Computed values

Calculations on NiPt<sub>2</sub>Mo (space group P4/mmm) with TPSS yield a density of states within about 0.2 eV of the Fermi level of 1.056 states/eV per atom and a mean Fermi velocity of 3.997 10⁵ m/s.